When the Hᵢ–Oᵢ pair in 4H-SiC (P6₃mc) (4H polytype, charge 0, spin 1/2, about C1 symmetry, nucleus: C with 4 Si at 1.87 to 1.90 Å, 4.57 Å from the atom with the most spin) is calculated with HSE06 (remark: this charge is never the stable one), the isotropic ¹³C hyperfine coupling constant is 23.9 MHz, the ¹³C anisotropic hyperfine parameter b (A∥ = a + 2b) is 1.20 MHz, the net unpaired spin inside the atomic Voronoi polyhedron is 0.014 electrons, the PAW-sphere s spin population of the atom is 0.003 electrons and the PAW-sphere p spin population of the atom is 0.006 electrons.